First-principles data

## a-InGaZnO4 cooled at a rate of 270 × 10¹² K/s, O atom (bonded to 1 In and 2 Zn; 2.87 Å from the defect) at an O vacancy (charge +2; the missing O was bonded to 1 In, 1 Ga and 1 Zn; nearest metals Zn at 2.1 Å, In at 2.5 Å, Ga at 3.0 Å, Ga at 3.1 Å and Ga at 3.5 Å)
r2SCAN meta-GGA results
remark: such values missed their lab check; a learned potential made the glass
¹⁷O quadrupole coupling constant (C_Q): -2.69 MHz
EFG asymmetry parameter η: 0.64

## Ga-Zn-O in the amorphous phase (Ga:Zn at. ratio 5:1), O atom (bonded to 3 Ga; to 2 Ga without the defect; 3.59 Å from the defect) at an O vacancy holding one H (charge -1; as H on metal; the missing O was bonded to 3 Ga; nearest metals Ga at 1.6 Å, Ga at 1.8 Å, Ga at 2.1 Å, Ga at 3.4 Å and Ga at 3.4 Å)
HSE06 on r2SCAN geometries results
remark: such values missed their lab check; a learned potential made the glass; metals trap two of the electrons, and in HSE06 such forms are almost never as stable as charge +1
¹⁷O quadrupole coupling constant (C_Q): 5.31 MHz

## amorphous In-Ga-Zn oxide (In:Ga:Zn = 2:1:1), O atom (bonded to 1 In, 1 Ga and 1 Zn; 3.68 Å from the defect) at an O vacancy holding two H (charge +2; as one H on metal and a hydroxyl; the missing O was bonded to 1 In, 1 Ga and 2 Zn; nearest metals In at 1.8 Å, Zn at 2.0 Å, Zn at 2.2 Å, Ga at 2.4 Å and Zn at 3.6 Å)
LAK on r2SCAN geometries results
remark: such values missed their lab check; a learned potential made the glass
¹⁷O quadrupole coupling constant (C_Q): -3.90 MHz

## a-In–Ga–Zn–O with cation ratio In:Ga:Zn = 2:3:1, O atom (bonded to 1 In and 2 Ga; 2.65 Å from the defect) at an O vacancy holding one H (charge +1; as H on metal; the missing O was bonded to 1 In, 2 Ga and 1 Zn; nearest metals Ga at 2.0 Å, Ga at 2.2 Å, Zn at 2.2 Å, In at 2.6 Å and Ga at 2.9 Å)
r2SCAN meta-GGA results
remark: such values missed their lab check; a learned potential made the glass; includes a lasting rearrangement of the glass
¹⁷O quadrupole coupling constant (C_Q): 5.10 MHz
EFG asymmetry parameter η: 0.79

## a-In–Ga–Zn–O with cation ratio In:Ga:Zn = 10:1:1, O atom (bonded to 4 In at 2.09 to 2.27 Å), undefected host, quenched structure no. 4
r2SCAN meta-GGA results
remark: such values missed their lab check; a learned potential made the glass
¹⁷O quadrupole coupling constant (C_Q): -1.69 MHz
EFG asymmetry parameter η: 0.51

## a-In–Ga–Zn–O with cation ratio In:Ga:Zn = 3:1:1, O atom (bonded to 3 In; 3.95 Å from the defect) at interstitial H (charge +1; as a hydroxyl; nearest metals In at 2.4 Å, In at 2.5 Å, In at 2.6 Å, Ga at 3.1 Å and In at 3.1 Å)
LAK on r2SCAN geometries results
remark: such values missed their lab check; a learned potential made the glass
¹⁷O quadrupole coupling constant (C_Q): 3.87 MHz

## In-Zn-O in the amorphous phase (In:Zn at. ratio 1:1), O atom (bonded to 2 In and 2 Zn at 2.00 to 2.32 Å), undefected host, quenched structure no. 2
r2SCAN with semicore states results
remark: such values missed their lab check; a learned potential made the glass
¹⁷O quadrupole coupling constant (C_Q): -2.46 MHz

## a-In–Ga–Zn–O with cation ratio In:Ga:Zn = 2:1:2, O atom (bonded to 1 In, 1 Ga and 1 Zn; 3.44 Å from the defect) at an O vacancy holding one H (charge +1; as H on metal; the missing O was bonded to 2 In and 2 Zn; nearest metals In at 2.1 Å, In at 2.3 Å, Zn at 2.5 Å, Zn at 3.1 Å and In at 3.7 Å)
HSE06 on r2SCAN geometries results
remark: such values missed their lab check; a learned potential made the glass
¹⁷O quadrupole coupling constant (C_Q): 4.34 MHz